DFT results

At the DFT-r2SCAN level, chromium incorporated on the iron sublattice in Cu3FeSe4 [P-43m] (site fraction 1/4) shows a density of states within about 0.4 eV of the Fermi energy of 0.461 states/eV per atom, a spin polarisation of the electronic states near the Fermi level of 62.91 %, a total spin moment ms of the cell of 10.03 Bohr magnetons and a largest local spin magnetic moment μ_spin of 3.161 Bohr magnetons. At the WC level, a (11-20)-oriented RuCoCu2Al6 surface [P3m1] (t_film = 4.1 Å) shows a WF of 4.28 eV. According to evGW0@r2SCAN, a neutral O vacancy in LaGaOSe2 [Pca21] (40-atom cell) (remark: doubtful) has a theoretical widest band gap in the vicinity of the Fermi level of 1.170 eV. At the HISS level, the (110) surface of Sc4RuPd3 [P4/mmm] (4.5 Å film) shows a WF of 3.55 eV. According to AM05, CdWSe4 [Pnc2] has a density of states within about 0.4 eV of the Fermi energy of 0.409 states/eV per atom. According to DFT-HSE06, NiAu [P4/nmm] has a density of states within about 0.2 eV of the Fermi energy of 0.218 states/eV per atom and a largest local spin magnetic moment μ_spin of 0.848 Bohr magnetons. According to DFT-r2SCAN, Ti2NSb [P63/mmc] has a heat of formation of -1.16 eV per atom. According to DFT-r2SCAN, ScAl3Se4Te2 [C2] has an ω_max(Γ) of the simulation cell of 340.5 cm^-1. According to DFT-PBEsol, a (111)-oriented Y6In2N surface [Fm-3m] (t_film = 11.1 Å) has a WF of 3.61 eV. According to DFT (LDA), a (311)-oriented L12 Pt3Sn surface (t_film = 6.0 Å) has a WF of 5.17 eV. According to PET-OMat-S (machine-learned potential), Hf3Pb [Pm-3m] has a volume of 22.4 Å³ per atom. According to DFT-HSE06, gallium incorporated on the tin sublattice in Ca2SnO4 [Imma] (site fraction 1/4) (remark: doubtful: it includes the strain energy of another functional's geometry) has an energy of substitution of 2.79 eV. According to SCAN+rVV10, ZrVSi2O7 [C2] has a theoretical widest band gap in the vicinity of the Fermi level of 1.444 eV and a theoretical E_LUMO − E_HOMO of 1.444 eV. At the OFR2 level, Ta substituting for Hf (12-fold site) in Hf6VAs2 [P31m] (1 in 18) shows a density of states within about 0.4 eV of the Fermi energy of 0.746 states/eV per atom. According to BLYP, Sc substituting for Ba in BaCaO2 [Pnma] (1 in 8) has a total spin moment ms of the cell of 0.955 Bohr magnetons and a largest local spin magnetic moment μ_spin of 0.153 Bohr magnetons. At the DFT-r2SCAN level, a neutral nickel-on-antimony antisite (4-fold site) in La2PdNi4Sb3 [P-4m2] (30-atom supercell) shows a density of states within about 0.4 eV of the Fermi energy of 0.797 states/eV per atom. At the PET-OMat-S (machine-learned potential) level, Zr substituting for V in V4Co5Sb5 [I-4] (1 in 8) shows an energy of substitution of -0.95 eV. According to PBEsol+DMFT, indium incorporated on the molybdenum sublattice in D019 MoCo3 (site fraction 1/6) has a largest long-lived d-shell local moment in the paramagnetic state of 0.283 Bohr magnetons and a largest instantaneous d-electron local moment of 1.779 Bohr magnetons. According to DFT (LDA), ruthenium incorporated on the titanium sublattice in L21 TiCu2Al (site fraction 1/8) (remark: doubtful: it includes the strain energy of another functional's geometry) has an energy of substitution of 1.80 eV. According to MS0, a (001)-oriented slab of Nb2Ru (thickness: approx. 10 Å) has a density of states within about 0.2 eV of the Fermi energy of 1.482 states/eV per atom. According to DFT-PBEsol, Mn3Fe4Co2Ni [Pmmm] (remark: doubtful) has a net magnetization of 0.27 μB per atom. At the DFT (LDA) level, a (110)-oriented Ba2Cd surface [I4/mmm] (t_film = 17.8 Å) shows a density of states within about 0.2 eV of the Fermi energy of 1.152 states/eV per atom. According to DFT-HSE06, Al substituting for Ta in Ba3SrTa2O9 [P-3m1] (1 in 4) has a theoretical widest band gap in the vicinity of the Fermi level of 2.585 eV, a theoretical E_LUMO − E_HOMO of 1.633 eV, a total spin moment ms of the cell of 2 Bohr magnetons and a largest local spin magnetic moment μ_spin of 0.614 Bohr magnetons. At the PET-OMat-S (machine-learned potential) level, MgScNiCu [F-43m] shows a volume of 15.6 Å³ per atom.